compound & space group & system & experiment & functional & remark & calculated band gap [eV] \\
\hline
CaY4Pt5 & - & slab model of the (101) surface, about 10 Å thick ({510} on the underlying cubic axes), with Ni for the outermost Pt & - & BLYP & - & 0.00 \\
Fe4Al3(1 0 1) slab & I4/mmm, #139 & 8.7 Å film & - & rev-vdW-DF2 & - & 0.00 \\
trigonal bismuth trifluoride(0001) slab & - & 10.7 Å film & - & HSE06 & - & 6.16 \\
Ti4Mo & I4/m & (100) surface, 3.6 Å film & - & HISS & - & 0.00 \\
Pb2SeO4F2(0 0 1) slab & C2/c, #15 & 8.3 Å film & - & HISS & - & 5.82 \\
NiAg2Al5 & R3m & (11-20) surface, 4.3 Å film & - & HSE12 & - & 0.00 \\
SnGe4Si & I-4m2, #119 & - & - & HSE06 & - & 0.65 \\
Ba3Sn2(1 0 0) slab & P43212, #96 & 13.1 Å film & - & r²SCAN & - & 0.00 \\
CoPTe(0 0 1) slab & P21/c, #14 & 11.5 Å film & - & HSE06 & - & 0.40 \\
Cu4CoSn2S7 & C2, #5 & - & - & r2SCANh & not the ground state & 0.84 \\
Au3Sb2(0 1 0) slab & Ibam, #72 & 5.7 Å film & - & HSE06 & - & 0.00 \\
Ta2RuN3(10-10) slab & P-62m, #189 & 8.9 Å film & - & PBEsol+DMFT & - & 0.00 \\
NbPt2Pd6(1 0 0) slab & C2/m, #12 & 11.1 Å film & - & HSE06 & - & 0.00 \\
IrCo & Pnma, #62 & - & - & HSE06 & - & 0.00 \\
YIrSi & Pnma, #62 & - & band gap 0 eV (a metal, no gap) & HSEsol & - & 0.00 \\
Ca5Pd4Ag & P4/mmm & - & - & HSE06 & - & 0.00 \\
Nb2Au & P4/nmm & - & - & HISS+SOC & - & 0.00 \\
ScBi2SbSe6 & Cm, #8 & ultrathin sheet, 1 layer & - & HSE06+D3 & - & 1.38 \\
silver tantalate (AgTaO3) & P4/mbm, #127 & (1 0 1) facet, 9.6 Å film & - & HSEsol & - & 3.45 \\
Zr6MoRh(1 0 0) slab & I4/mmm, #139 & 9.3 Å film & - & HSE06 & - & 0.00 \\
BaAg2GeSe3S & Cm, #8 & - & - & r²SCAN & - & 0.53 \\
TaNb2C3(1 0 0) slab & P4/nmm, #129 & 4.7 Å film & - & SG4 & - & 0.00 \\
ZnAlAsSe & R3m, #160 & - & - & LAK & - & 2.46 \\
RaPo(0 0 1) slab & Fm-3m, #225 & 14.6 Å film & - & HSE12 & - & 2.48 \\
Ta3TiC4 & R-3m, #166 & - & - & HISS & - & 0.00 \\
Al2SiTe & I-42d & - & - & DD-r2SCANH & - & 1.65 \\
ordered CdSe0.75Te0.25(11-20) slab & R3m, #160 & 6.6 Å film & - & HISS & - & 2.56 \\
HgCd4STe4 & I-4, #82 & - & - & HSE06 & - & 1.27 \\
Ag5Cu4(10-10) slab & P31m, #157 & 16.5 Å film & - & r²SCAN & - & 0.00 \\
Rh2P2SeS & P21 & - & - & HSE03 & - & 1.84 \\
SnO2 & P63/mmc & - & SnO2 (P42/mnm): band gap 3.5 eV (n-type electrode) & HSE06 & - & 3.64 \\
Sc3RuPt2(1 1 0) slab & P4/mmm, #123 & 4.6 Å film & - & HSEsol & - & 0.00 \\